DFT results

## a-InZnO (In:Zn = 5:1), O atom (neighbours Zn at 1.95 Å (which has 3 O), In at 2.08 Å (5 O), In at 2.11 Å (6 O), In at 2.34 Å (6 O); 2.98 Å from the defect) at interstitial H (charge -1; as H on metal; nearest metals Zn at 1.7 Å, In at 2.2 Å, In at 2.4 Å, Zn at 3.1 Å and In at 3.1 Å)
LAK on r2SCAN geometries results
remark: such values missed their lab check; a learned potential made the glass; usually not the lowest form at this charge; includes a lasting rearrangement of the glass
oxygen-17 quadrupolar coupling C_Q: 1.57 MHz
electric field gradient asymmetry parameter: 0.88

## a-InGaO (In:Ga = 1:2), O atom (bonded to 1 In and 2 Ga; 2.23 Å from the defect) at interstitial H (charge +1; as a hydroxyl; nearest metals Ga at 2.5 Å, In at 2.9 Å, In at 2.9 Å, Ga at 3.0 Å and Ga at 3.2 Å)
HSE06 on r2SCAN geometries results
remark: such values missed their lab check; a learned potential made the glass; the structure isn't a minimum in HSE06
oxygen-17 quadrupolar coupling C_Q: 5.29 MHz

## a-InGaZnO (In:Ga:Zn = 10:1:1), O atom (bonded to 3 In at 2.02 to 2.11 Å), pristine, quenched model 5
HSE06 on r2SCAN geometries results
remark: such values missed their lab check; a learned potential made the glass
oxygen-17 quadrupolar coupling C_Q: 5.31 MHz

## a-InGaO (In:Ga = 3:1), O atom (bonded to 3 In; 1.79 Å from the defect) at interstitial H (charge -1; as a hydroxyl; nearest metals In at 2.5 Å, In at 2.6 Å, In at 2.8 Å, In at 3.0 Å and In at 3.3 Å)
r²SCAN results
remark: such values missed their lab check; a learned potential made the glass; it may ionize in a larger cell; metals trap two of the electrons, and in HSE06 such forms are almost never as stable as charge +1; the sign means little, as η is near 1
oxygen-17 quadrupolar coupling C_Q: -3.37 MHz
electric field gradient asymmetry parameter: 0.97

## amorphous In-Ga-Zn oxide (In:Ga:Zn = 2:3:1), O atom (of a hydroxyl; neighbours Ga at 1.94 Å (which has 5 O), Zn at 2.04 Å (6 O); H at 0.981 Å; 0.98 Å from the defect) at interstitial H (charge -1; as a hydroxyl; nearest metals Ga at 2.4 Å, Zn at 2.6 Å, In at 2.8 Å, Ga at 3.0 Å and Ga at 3.1 Å)
r²SCAN results
remark: such values missed their lab check; a learned potential made the glass; metals trap two of the electrons, and in HSE06 such forms are almost never as stable as charge +1; includes a lasting rearrangement of the glass
oxygen-17 quadrupolar coupling C_Q: -5.48 MHz
electric field gradient asymmetry parameter: 0.59

## a-InZnO (In:Zn = 1:1), O atom (bonded to 1 In and 2 Zn at 1.92 to 2.07 Å), pristine, quenched model 7
HSE06 on r2SCAN geometries results
remark: such values missed their lab check; a learned potential made the glass
oxygen-17 quadrupolar coupling C_Q: 4.51 MHz

## a-InZnO (In:Zn = 1:3), O atom (bonded to 4 Zn at 1.97 to 2.08 Å), pristine, quenched model 6
r²SCAN results
remark: such values missed their lab check; a learned potential made the glass
oxygen-17 quadrupolar coupling C_Q: -2.43 MHz
electric field gradient asymmetry parameter: 0.41

## melt-quenched amorphous InGaZnO4 (quench rate 3 K/ps), O atom (bonded to 1 In, 1 Ga and 1 Zn; 3.14 Å from the defect) at an O vacancy (charge +2; the missing O was bonded to 3 Ga; nearest metals Ga at 1.6 Å, Ga at 2.1 Å, Ga at 2.7 Å, Ga at 2.7 Å and In at 3.2 Å)
HSE06 on r2SCAN geometries results
remark: such values missed their lab check; a learned potential made the glass; includes a lasting rearrangement of the glass
oxygen-17 quadrupolar coupling C_Q: 5.67 MHz

## a-InGaO (In:Ga = 2:1), O atom (bonded to 2 In and 1 Ga; to 3 In and 1 Ga without the defect; 2.72 Å from the defect) at an O vacancy (charge 0; the missing O was bonded to 1 In and 2 Ga; nearest metals In at 1.5 Å, Ga at 1.9 Å, In at 3.2 Å, Ga at 3.2 Å and Ga at 3.4 Å)
r²SCAN results
remark: such values missed their lab check; a learned potential made the glass; includes a lasting rearrangement of the glass
oxygen-17 quadrupolar coupling C_Q: 5.29 MHz
electric field gradient asymmetry parameter: 0.21

## a-GaZnO (Ga:Zn = 1:1), O atom (bonded to 2 Ga and 1 Zn; 3.79 Å from the defect) at an O vacancy (charge +2; the missing O was bonded to 2 Ga and 1 Zn; nearest metals Ga at 2.0 Å, Ga at 2.4 Å, Zn at 2.7 Å, Ga at 3.5 Å and Ga at 3.7 Å)
r²SCAN results
remark: such values missed their lab check; a learned potential made the glass
oxygen-17 quadrupolar coupling C_Q: 6.71 MHz
electric field gradient asymmetry parameter: 0.42

## amorphous Ga-Zn oxide (Ga:Zn = 5:1), O atom (bonded to 3 Ga at 1.83 to 1.93 Å) (the higher in coupling of 2 such), defect-free, quenched sample 8
HSE06 on r2SCAN geometries results
remark: such values missed their lab check; a learned potential made the glass
oxygen-17 quadrupolar coupling C_Q: 5.76 MHz

## a-InGaZnO (In:Ga:Zn = 5:1:3), O atom (bonded to 3 In and 1 Zn at 1.91 to 2.38 Å), pristine, quenched model 5
r²SCAN results
remark: such values missed their lab check; a learned potential made the glass
oxygen-17 quadrupolar coupling C_Q: 1.84 MHz
electric field gradient asymmetry parameter: 0.77

## a-InZnO (In:Zn = 1:5), O atom (bonded to 1 In and 3 Zn at 1.95 to 2.25 Å), pristine, quenched model 3
HSE06 on r2SCAN geometries results
remark: such values missed their lab check; a learned potential made the glass
oxygen-17 quadrupolar coupling C_Q: 3.90 MHz

## amorphous In-Ga-Zn oxide (In:Ga:Zn = 2:1:2), O atom (bonded to 1 In, 1 Ga and 1 Zn; 2.83 Å from the defect) at an O vacancy holding one H (charge +1; as H on metal; the missing O was bonded to 1 In, 1 Ga and 1 Zn; nearest metals Ga at 1.9 Å, Zn at 2.2 Å, Zn at 2.7 Å, In at 3.0 Å and Ga at 3.7 Å)
LAK on r2SCAN geometries results
remark: such values missed their lab check; a learned potential made the glass
oxygen-17 quadrupolar coupling C_Q: 5.12 MHz

## amorphous In-Ga-Zn oxide (In:Ga:Zn = 3:2:1), O atom (bonded to 3 In and 1 Zn; 3.00 Å from the defect) at interstitial H (charge +1; as a hydroxyl; nearest metals Zn at 2.4 Å, Ga at 2.5 Å, Zn at 2.5 Å, In at 2.9 Å and In at 3.1 Å)
HSE06 on r2SCAN geometries results
remark: such values missed their lab check; a learned potential made the glass; the sign means little, as η is near 1
oxygen-17 quadrupolar coupling C_Q: -2.56 MHz

## a-InZnO (In:Zn = 2:1), O atom (bonded to 2 In and 1 Zn; 3.46 Å from the defect) at an O vacancy (charge +2; the missing O was bonded to 4 In; nearest metals In at 2.4 Å, In at 2.5 Å, In at 2.5 Å, In at 2.7 Å and Zn at 3.5 Å)
r²SCAN results
remark: such values missed their lab check; a learned potential made the glass
oxygen-17 quadrupolar coupling C_Q: 5.26 MHz
electric field gradient asymmetry parameter: 0.64